DFT results

We ran PET-OMat-S (machine-learned potential) on NiTa2O6 (No. 2) (-1% biaxial strain in the (001) plane) and found that its energy relative to the unstrained cell is 1.334 meV/atom and its mean in-plane stress, positive in tension is -1.647 GPa.
When In5AlPSb5 (Cm) (+1% uniaxial strain along [100]) is calculated with PBE, the energy relative to the unstrained cell is 0.455 meV/atom and the uniaxial stress, positive in tension is 0.440 GPa.
We ran PBE on sinoite (Si2N2O) (-1.2% uniaxial strain along [010]) and found that its energy relative to the unstrained cell is 1.256 meV/atom and its uniaxial stress, positive in tension is -2.567 GPa.
When ScInGaAlS6 (No. 146) (-0.5% biaxial strain in the (11-20) plane) is calculated with PBE, the energy relative to the unstrained cell is 0.459 meV/atom and the mean in-plane stress, positive in tension is -0.643 GPa.
We ran PET-OMAD-S (machine-learned potential) on AuCuSn2 (P-3m1) (-2.4% uniaxial strain along [0001]) and found that its energy relative to the unstrained cell is 4.057 meV/atom and its uniaxial stress, positive in tension is -2.952 GPa.
We ran Tersoff (force field) on SiGe (No. 156) (+1.5% uniaxial strain along [0001]) and found that its energy relative to the unstrained cell is 2.423 meV/atom and its uniaxial stress, positive in tension is 2.408 GPa.
When GeSi2 (No. 8) (-1% uniaxial strain along [010]) is calculated with PBEsol, the energy relative to the unstrained cell is 0.978 meV/atom and the uniaxial stress, positive in tension is -1.519 GPa.
We ran PET-OMAD-S (machine-learned potential) on ZrN (No. 194) (-1.6% biaxial strain in the (0001) plane) and found that its energy relative to the unstrained cell is 9.665 meV/atom and its mean in-plane stress, positive in tension is -8.456 GPa.
We ran SevenNet-l3i5 (machine-learned potential) on InBNSb (No. 160) (-1.5% uniaxial strain along [11-20]) and found that its energy relative to the unstrained cell is 0.584 meV/atom and its uniaxial stress, positive in tension is -0.687 GPa.
When Ba6ZrSnO2 (P4/mmm) (+2% uniaxial strain along [001]) is calculated with PET-MAD-S 1.6 (machine-learned potential), the energy relative to the unstrained cell is 1.525 meV/atom and the uniaxial stress, positive in tension is 0.721 GPa.
When MgZn4CdO6 (No. 156) (+1.6% biaxial strain in the (0001) plane, other dimensions held) is calculated with PBE, the energy relative to the unstrained cell is 5.212 meV/atom and the mean in-plane stress, positive in tension is 3.890 GPa.
When NaCl-type LaAs (+4.5% biaxial strain in the (001) plane) is calculated with PBE, the energy relative to the unstrained cell is 51.54 meV/atom and the mean in-plane stress, positive in tension is 5.565 GPa.